DFT results

Formula  Space group  System  Method  Remark  Result
rhombohedral IrCuAl4 intermetallic  R-3m  neutral Cu monovacancy, 24-atom host supercell  PBE  -  density of states within about 0.4 eV of the Fermi level 0.374 states/eV per atom
hexagonal Cu2SnBi intermetallic  P-6m2  (11-20) surface plane, 6.4 Å thick  PBE+D3  doubtful  density of states within about 0.2 eV of the Fermi level 0.453 states/eV per atom
hexagonal AcN (actinium nitride)  P6_3mc  -  LDA  -  density of states within about 0.4 eV of the Fermi level 0.113 states/eV per atom
rhombohedral cadmium indium aluminum sulfide CdInAlS4  R3m  atomically thin sheet, 1 monolayer  PBE+D3(BJ)  -  formation energy -0.74 eV/atom
tetragonal indium gallium telluride InGaTe5  I-4  -  PBEsol  -  volume 31.7 Å³/atom
HfSiO  P4/nmm  -  PBE  -  volume 13.1 Å³/atom
trigonal ordered Mg0.5Zn0.5O  P3m1  -  rigid-ion Morse (force field)  -  volume 11.8 Å³/atom
As2Se3  -  neutral As vacancy (3-fold site) in a sheet, 30-atom cell, Se-rich  PW91  doubtful: it includes the strain energy of another functional's geometry  formation energy 1.36 eV
ε-SnCu3(100) surface  Pmmn  6.3 Å thick  LDA  -  mean distance to the nearest neighbour 2.567 Å; distance between the film's outermost nuclei 4.683 Å; shortest distance between two atoms 2.489 Å
rutile iridium dioxide(001) surface  -  4.7 Å thick  PBEsol  -  surface energy 2.95 J/m2
monoclinic ordered LiCl0.75Br0.25(010) surface  C2/m  7.3 Å thick  r2SCAN  -  ionization potential 6.91 eV
tetragonal ordered InTe0.5Se0.5(110) surface  P4/mmm  9.2 Å thick  AM05  -  density of states within about 0.2 eV of the Fermi level 0.430 states/eV per atom
monoclinic ordered In0.4Al0.4Ga0.2As0.8Sb0.2  Cm  -  PBEsol  -  electron effective mass 0.03 m_e
AgCuBr2  R3m  -  PET-MAD-S 1.6 (machine-learned potential)  -  elastic constant C44 1.28 GPa; Poisson's ratio (Hill average) 0.452; longitudinal speed of sound in a polycrystal 2.890 km/s; transverse speed of sound in a polycrystal 0.855 km/s; elastic Debye temperature 98.09 K
orthorhombic hafnium platinum silicide HfPtSi2(010) surface  Pmc2_1  13.6 Å thick  PBEsol  -  density of states within about 0.2 eV of the Fermi level 0.567 states/eV per atom
trigonal Bi3Te2Se  P3m1  neutral Se antisite on the Te site (site 4 of 4), supercell size: 36 atoms, reference: pure elements  PBE+D3(BJ)  doubtful  formation energy -0.25 eV